Computed values

At the r²SCAN level, the 14 O atoms (those within 4 Å of the defect) at an O vacancy holding one H (charge -1; as H on metal; the missing O was bonded to 2 Ga and 1 Zn; nearest metals Ga at 1.8 Å, Ga at 1.9 Å, Ga at 3.1 Å, Ga at 3.1 Å and Zn at 3.3 Å) in amorphous ternary oxide containing gallium and zinc in a mole ratio of 2 to 1 (remark: not checked against measurements; a learned potential made the glass; metals trap two of the electrons; without the cell's charged background, about 0.2 eV higher per unit of positive charge) shows a mean initial-state O 1s binding-energy shift (relative to the same atoms without the defect) of 0.14 eV. According to r²SCAN, the 15 non-hydroxyl O atoms (those within 4 Å of the defect) at interstitial H (charge +1; as a hydroxyl; nearest metals In at 2.5 Å, Ga at 2.5 Å, Ga at 2.7 Å, Ga at 3.1 Å and Ga at 3.1 Å) in amorphous ternary oxide containing indium and gallium in a mole ratio of 1 to 1 (remark: not checked against measurements; a learned potential made the glass; includes a lasting rearrangement of the glass; without the cell's charged background, about 0.2 eV higher per unit of positive charge) has a mean initial-state O 1s binding-energy shift (relative to the same atoms without the defect) of 0.09 eV. At the r²SCAN level, the 12 O atoms (those within 4 Å of the defect) at an O vacancy holding one H (charge +1; as H on metal; the missing O was bonded to 3 In; nearest metals In at 2.1 Å, In at 2.3 Å, In at 2.4 Å, Zn at 3.1 Å and In at 3.8 Å) in amorphous ternary oxide containing indium and zinc in a mole ratio of 5 to 1 (remark: not checked against measurements; a learned potential made the glass; without the cell's charged background, about 0.2 eV higher per unit of positive charge) shows a mean initial-state O 1s binding-energy shift (relative to the same atoms without the defect) of 0.15 eV. According to r²SCAN, the 11 O atoms (those within 4 Å of the defect) at interstitial H (charge -1; as H on metal; nearest metals Zn at 1.7 Å, In at 1.9 Å, In at 2.8 Å, Zn at 2.8 Å and Zn at 2.9 Å) in amorphous ternary oxide containing indium and zinc in a mole ratio of 1 to 5 (remark: not checked against measurements; a learned potential made the glass; usually not the lowest form at this charge; without the cell's charged background, about 0.2 eV higher per unit of positive charge) has a mean initial-state O 1s binding-energy shift (relative to the same atoms without the defect) of -0.14 eV. At the r²SCAN level, the 11 O atoms (those within 4 Å of the defect) at an O vacancy (charge 0; the missing O was bonded to 2 In and 2 Zn; nearest metals Zn at 1.5 Å, Zn at 1.6 Å, In at 2.3 Å, In at 2.6 Å and Zn at 2.9 Å) in amorphous ternary oxide containing indium and zinc in a mole ratio of 1 to 2 (remark: not checked against measurements; a learned potential made the glass) shows a mean initial-state O 1s binding-energy shift (relative to the same atoms without the defect) of 0.04 eV. At the r²SCAN level, the 21 O atoms (those within 4 Å of the defect) at an O vacancy with one H 4.0 Å away (charge +1; as H on metal; the missing O was bonded to 1 In and 2 Zn; the metals nearest to the vacant site are Zn at 1.8 Å, In at 2.2 Å, Zn at 2.3 Å, In at 2.8 Å and Ga at 3.1 Å) in amorphous InGaZnO4 (cooled at 270 K/ps) (remark: not checked against measurements; a learned potential made the glass; includes a lasting rearrangement of the glass; without the cell's charged background, about 0.2 eV higher per unit of positive charge) shows a mean initial-state O 1s binding-energy shift (relative to the same atoms without the defect) of 0.10 eV.